Within LDA, HgSrGeSe<sub>4</sub> (space group Ama2) (remark: doubtful: it includes the strain energy of another functional's geometry) is found to have a ΔH<sub>f</sub> of -0.77 eV atom⁻¹.
CaHgPH (space group P63mc) was studied in r²SCAN, where its ΔH<sub>f</sub> equals -0.53 eV atom⁻¹.
Within HSE06, BiNa<sub>2</sub>CsSe<sub>4</sub> (space group I-42m) is found to have a ΔH<sub>f</sub> of -0.79 eV atom⁻¹.
FePTe (space group P2<sub>1</sub>/c) was studied in AM05 (remark: doubtful: it includes the strain energy of another functional's geometry), where its ΔH<sub>f</sub> equals -0.47 eV atom⁻¹.
Zn7STe6 (space group I-4m2) was studied in PBEsol+D3 (remark: doubtful: it includes the strain energy of another functional's geometry), where its ΔH<sub>f</sub> equals -0.25 eV atom⁻¹.
CuBaSeF (space group P4/nmm) was studied in LDA, where its ΔH<sub>f</sub> equals -2.13 eV atom⁻¹.
Within MACE-MPA-0 (machine-learned potential), Nb5Ir4Pd (space group P4/mmm) is found to have a ΔH<sub>f</sub> of -0.48 eV atom⁻¹.
InGeP (space group P63mc) was studied in PBEsol, where its ΔH<sub>f</sub> equals 0.03 eV atom⁻¹.
Within BEEF-vdW, Cd<sub>2</sub>LuYP<sub>2</sub>O<sub>2</sub> (space group P2/m) (remark: doubtful: it includes the strain energy of another functional's geometry) is found to have a ΔH<sub>f</sub> of -1.69 eV atom⁻¹.
Within HSE06, Zn<sub>3</sub>Pt<sub>5</sub> (space group Pbam) is found to have a ΔH<sub>f</sub> of -0.57 eV atom⁻¹.
ZnSrSi<sub>2</sub>O<sub>6</sub> (space group R-3) was studied in r²SCAN+D3(BJ)-ATM, where its ΔH<sub>f</sub> equals -2.70 eV atom⁻¹.
Within LDA, SnPbAg<sub>2</sub>O<sub>4</sub> (space group P-6m2) (remark: doubtful: it includes the strain energy of another functional's geometry) is found to have a ΔH<sub>f</sub> of -0.82 eV atom⁻¹.
Within PBEsol, ordered Cd<sub>0.5</sub>Zn<sub>0.5</sub>Se (space group Pna2<sub>1</sub>) is found to have a ΔH<sub>f</sub> of -0.61 eV atom⁻¹.
MgNiAs (space group F-43m) was studied in PBEsol, where its ΔH<sub>f</sub> equals -0.43 eV atom⁻¹.
Within HSE06, Cd<sub>5</sub>BeTe<sub>6</sub> (space group P3m1) is found to have a ΔH<sub>f</sub> of -0.51 eV atom⁻¹.
Nb<sub>2</sub>Sn<sub>2</sub>PtS<sub>10</sub> (space group P-3m1) was studied in LDA (remark: doubtful: it includes the strain energy of another functional's geometry), where its ΔH<sub>f</sub> equals -0.90 eV atom⁻¹.
Within rVV10, VHf<sub>2</sub>S<sub>2</sub>Se<sub>4</sub> (space group P-3m1) is found to have a ΔH<sub>f</sub> of -1.18 eV atom⁻¹.
Within PET-MAD-S 1.6 (machine-learned potential), Au<sub>2</sub>SbSe (space group R-3m) is found to have a ΔH<sub>f</sub> of 0.02 eV atom⁻¹.
ZnCu<sub>2</sub>O<sub>4</sub> (space group I4<sub>1</sub>/a) was studied in PBEsol, where its ΔH<sub>f</sub> equals -0.70 eV atom⁻¹.
W<sub>3</sub>NbSe<sub>8</sub> (space group Pmm2) was studied in r²SCAN+D3(BJ), where its ΔH<sub>f</sub> equals -0.70 eV atom⁻¹.
Within HSE06, Ba<sub>2</sub>SbBr (space group R-3m) is found to have a ΔH<sub>f</sub> of -1.74 eV atom⁻¹.
Within HSE06, Nb<sub>7</sub>V<sub>3</sub> (space group C2/m) is found to have a ΔH<sub>f</sub> of 0.06 eV atom⁻¹.
Within PET-OMat-S (machine-learned potential), OsCo5Ga6 (space group Immm) is found to have a ΔH<sub>f</sub> of -0.21 eV atom⁻¹.
Within PBEsol, Mo<sub>5</sub>V<sub>2</sub> (space group C2/m) is found to have a ΔH<sub>f</sub> of -0.11 eV atom⁻¹.